First-principles data

amorphous indium gallium zinc oxide with an atomic ratio of In:Ga:Zn = 2:2:1, O atom (neighbours Ga at 1.81 Å (which has 4 O), Ga at 1.92 Å (5 O), In at 2.18 Å (6 O)), quenched structure 1, no defects, broadening of 1 eV, energy axis shifted so the ZnO peak matches experiment by r2SCAN with a full core hole (remark: such values missed their lab check; a learned potential made the glass) -> oxygen K-edge photoabsorption onset (defined by σ reaching 0.25 Mb) 532.29 eV, E_centroid (O K-edge XAS, 528–548 eV) 538.25 eV, location of the 1st of 2 maxima in the O K-edge absorption cross-section 535.8 eV, O K-edge XAS peak position (peak 2 of 2) 543.9 eV
gas-phase dissociative ionization e⁻ + CH2=C=O → CO + CH2⁺ + 2 e⁻, parent molecule: ketene by ωB97M-V//ωB97X-D3(BJ) -> thermodynamic threshold (T = 0 K) 13.68 eV
near-interface regular oxygen atom, a-Al₂O₃ on a-In₃GaZn₂O₈, 1.4 Å into the amorphous Al2O3 from interface 2, total charge +1, reaction: O-H → H on another O, sought towards the channel's middle by HSE06 (remark: one path at one site in one model; not checked against measurements) -> ETS − EIS 0.71 eV, ETS − EFS 2.02 eV, reaction energy -1.31 eV
gas-phase reaction SeH(SiH3) → Se + SiH4 by r2SCAN-D4//PBE0-D3(BJ) (remark: not checked against measurements) -> reaction enthalpy at 298 K 257.8 kJ/mol
amorphous In-Ga mixed oxide with a molar In-to-Ga ratio of 1:5, O atom (bonded to 3 Ga; 3.06 Å from the defect) at interstitial H (charge -1; as H on metal; nearest metals Ga at 1.7 Å, In at 2.0 Å, Ga at 3.1 Å, Ga at 3.2 Å and Ga at 3.2 Å) by r2SCAN (remark: such values missed their lab check; a learned potential made the glass; usually not the lowest form at this charge; includes a lasting rearrangement of the glass; the sign means little, as η is near 1) -> ¹⁷O quadrupole coupling constant (C_Q) 3.96 MHz, quadrupolar asymmetry parameter ηQ 0.99
bare Ru(0001), RuO4 adsorbed on a full inhibitor layer of trimethoxy(propyl)silane (bound by Si(nPr)(OMe)3 → SiC6H15O3* + ½ H2; 1.9 per nm²), 1.57 nm² cell by r2SCAN+rVV10 (remark: not checked against measurements) -> energy of molecular adsorption, with negative values meaning bound -4.01 eV
non-crystalline InGaZnO₄ formed by cooling at 270 kelvin per picosecond, Ga atom (bonded to 4 O; 3.16 Å from the defect) at an O vacancy holding two H (charge +2; as one H on metal and a hydroxyl; the missing O was bonded to 2 In, 1 Ga and 1 Zn; nearest metals Ga at 1.7 Å, Zn at 2.2 Å, In at 2.3 Å, In at 2.3 Å and In at 3.7 Å) by r2SCAN (remark: such values missed their lab check; a learned potential made the glass) -> ⁷¹Ga quadrupole coupling C_Q (eQV_zz/h) -7.4 MHz, quadrupolar asymmetry parameter ηQ 0.50
α-quartz SiO2(0001) with 9.7 geminal silanols per nm², N atom (in C3H10N, which has no bond to the surface; bonded to 2 H and 2 C; donating 2 H bonds to O) of reacted HNEtMe (turned into C3H10N (with H from the slab, with no bond to the surface)), coverage 0.70 per nm² by r2SCAN ΔSCF on r2SCAN+rVV10 geometries (remark: not checked against measurements; other products may be lower) -> core-level N 1s binding-energy shift (relative to N bonded to H and 2 C in gaseous HNEtMe) 2.03 eV, initial-state part of the N 1s shift (relative to N bonded to H and 2 C in gaseous HNEtMe) 2.99 eV, final-state (screening) part of the N 1s shift (relative to N bonded to H and 2 C in gaseous HNEtMe) -0.96 eV
the aqueous cleavage of the Si-H bond of Si(SiH3)F2-H (a cluster model of silicon) by water, 3 further explicit waters, in pure water, associative path by ωB97M-V/C-PCM//B3LYP-D4 (remark: this method missed its lab check; the change with temperature is unreliable) -> log10 k (Eyring, per bond, k in s⁻¹, 80 °C, pure water) 1.2, log10 k (Eyring, per bond, k in s⁻¹, 160 °C, pure water) 1.9
an N vacancy with added F near the interface of pseudomorphic Al0.25Ga0.75N on GaN(0001), 1.6 Å into the GaN from interface 1, the Ga face, (0001), of GaN against Al0.25Ga0.75N by r2SCAN (remark: one site in one model; not checked against measurements) -> energy change upon passivation, with atoms supplied by or released as F₂ molecules and the Fermi energy at the center of the GaN bandgap (negative when exothermic) -4.29 eV, passivation reaction energy (negative if exothermic) from HF, releasing 1/2 H2 (Fermi level at mid-gap of GaN) -1.47 eV
amorphous Ga-Zn mixed oxide with a molar Ga-to-Zn ratio of 1:1, Ga atom (neighbours O at 1.82, 1.83, 1.84 and 1.88 Å; nearest metal Zn at 2.99 Å; 4.72 Å from the defect) at an O vacancy (charge +1; the missing O was bonded to 3 Ga; nearest metals Ga at 1.8 Å, Ga at 2.0 Å, Ga at 2.1 Å, Zn at 3.3 Å and Zn at 3.6 Å) by r2SCAN (remark: not checked against measurements; a learned potential made the glass; this method's Ga and In couplings were 30 to 70% too small in two measured radicals; the isotropic part lacks core polarization; this form is never the stable one in HSE06) -> A_iso(⁶⁹Ga) 69.3 MHz, ⁶⁹Ga principal hyperfine coupling (smallest in magnitude) 66.7 MHz, principal ⁶⁹Ga hyperfine coupling constant of intermediate magnitude 66.9 MHz, largest-magnitude principal value of the ⁶⁹Ga hyperfine tensor 74.3 MHz
AlN(0001), with NH2 on three in four of the top Al atoms and NH3 on the rest, surface N atom (bonded to 2 H and Al, and to Al of the adsorbate; accepting an H bond from N, donating 2 H bonds to N; 0.1 Å above the adsorbate-free surface's top heavy atom) beside intact adsorbed AlMe3, coverage 1.00 per nm² by r2SCAN ΔSCF on r2SCAN+rVV10 geometries (remark: its lab check passed, but had no case like this; the slab has an unscreened polarization field; the slab's own field lowers the top's lines by roughly 0.55 eV against the substrate's) -> N 1s core-electron binding energy (CEBE) from the adsorbate-free substrate's vacuum level on a scale anchored to one measured line 401.96 eV, N 1s CLS relative to the substrate component 1.26 eV, initial-state N 1s chemical shift referenced to the substrate signal 0.61 eV
amorphous Ga-Zn mixed oxide with a molar Ga-to-Zn ratio of 2:1, O atom (neighbours Ga at 1.90 Å (which has 5 O), Ga at 1.91 Å (3 O), Zn at 1.95 Å (4 O); 2.38 Å from the defect) at an O vacancy holding one H (charge -1; as H on metal; the missing O was bonded to 2 Ga and 1 Zn; nearest metals Ga at 1.4 Å, Zn at 1.5 Å, Ga at 2.1 Å, Zn at 3.1 Å and Ga at 3.3 Å) by HSE06 on r2SCAN geometries (remark: such values missed their lab check; a learned potential made the glass; metals trap two of the electrons, and in HSE06 such forms are almost never as stable as charge +1) -> ¹⁷O quadrupole coupling constant (C_Q) 6.29 MHz, quadrupolar asymmetry parameter ηQ 0.11
an isolated pair of neutral Li and Ca atoms, lowest electronic state found, relative to the separate atoms by scalar-relativistic Hartree-Fock (remark: not checked against measurements) -> potential energy of interaction with the atoms 1.3 Å apart 10.28 eV, potential energy of interaction with the atoms 1.4 Å apart 7.819 eV, potential energy of interaction with the atoms 1.5 Å apart 6.135 eV, potential energy of interaction with the atoms 1.6 Å apart 4.940 eV, potential energy of interaction with the atoms 1.8 Å apart 3.355 eV, potential energy of interaction with the atoms 2 Å apart 2.308 eV
AlH₃Cl_ads → AlH₂Cl_ads + H_ads on aluminum-terminated RuAl(100) by optB88-vdW//rev-vdW-DF2 (remark: this method puts whole depositions too far uphill) -> reaction energy E_rxn, non-interacting separate adsorbates 0.51 eV
the reaction Ru(tmm)(CO)3(g) + 4 SiH2I2(g) → RuSi(s) + SiI4(g) + 2 C2H4(g) + 2 SiI2(g) + 3 CO(g) + 3 H2(g), tmm: trimethylenemethane by CCSD(T) with measured sublimation enthalpies and rev-vdW-DF2's formation energy of the solid -> enthalpy of reaction at 298 K 3.12 eV
gas-phase reaction TiF(OMe)3 → TiF(OMe)2 + OMe by a collision-limit estimate on PBE0-D3(BJ) (remark: not checked against measurements) -> upper bound on log10(k∞/s⁻¹) at 200 °C -21.7, upper bound on log10(k∞/s⁻¹) at 300 °C -14.4, upper bound on log10(k∞/s⁻¹) at 400 °C -9.2
the reaction SiFI3* → SiFI2* + I* on Si-terminated tetragonal WSi2(112) by RPBE//rev-vdW-DF2 (remark: not checked against measurements; the surface itself rearranges) -> reaction energy E_rxn, non-interacting separate adsorbates -1.56 eV
gas-phase ion-pair formation e⁻ + MgH(OiPr) → MgH⁻ + OiPr⁺ (rearranged) + e⁻ by CCSD(T)//ωB97X-D3(BJ) (remark: not checked against measurements) -> thermodynamic threshold (T = 0 K) 9.16 eV
bare monoclinic ZrO2(-111), ordered monolayer of the sulfonic acid C18H38O3S (R-SO3H → RSO3* + H*, R = octadecyl, H* on a surface anion), 4.51 molecules per nm², 2 per cell by BEEF-vdW on rev-vdW-DF2 geometries (remark: not checked against measurements) -> grafting energy per molecule from the vapour onto the ungrafted surface (favourable when negative) -2.65 eV
reactant complex of the gas-phase oxidative addition Ir(acac)(CO) + HCl → IrH(acac)Cl(CO), singlet; acac: acetylacetonate by ωB97X-D3(BJ) -> entropy relative to the separated reactants at 298 K and 1 bar -140.9 J/(mol K), Hirshfeld fragment charge (first reactant) -0.24 e
film of SiO₂ on (110) Si₀.₇₅Ge₀.₂₅ fully strained to Si, Si atom (bonded to 3 O at 1.61 to 1.64 Å and 1 Si at 2.38 Å; 1.1 Å from the defect's centre; 4.1 Å into the amorphous SiO2 from the interface) at an O vacancy (charge 0; 4.7 Å into the amorphous SiO2 from the interface) in a stack by r2SCAN ΔSCF on HSE06 geometries (remark: atoms' shifts narrowly missed their lab check; one small model of the interface; the frozen core made Si's shifts 12% too large in test molecules) -> EB(Si 2p, with defect) − EB(Si 2p, same atom without defect) -0.70 eV
monoclinic HfO₂ (P2₁/c, #14), Re-on-Hf substitution, total magnetization (μB): 3 for q = -2, 2 for q = -3, metastable minimum for q = -3 by HSE06 (remark: one charge is never the lowest (negative U); the spin is unsure; such barriers missed their lab check, and real ones can be far lower) -> classical e⁻ capture barrier (CCD curve crossing, q_initial = -2) 0.14 eV, Marcus barrier for electron capture in charge state -2 0.14 eV
intermetallic Mg₃Au (P-3c1, #165), after r2SCAN structural relaxation by PBEsol -> areal ballistic conductance for transport normal to the (0001) plane 0.409 ×10¹⁵ S/m², areal ballistic conductance for transport normal to the (10-10) plane 0.488 ×10¹⁵ S/m², areal ballistic conductance for transport normal to the (11-20) plane 0.503 ×10¹⁵ S/m², areal ballistic conductance for transport normal to the (10-11) plane 0.476 ×10¹⁵ S/m²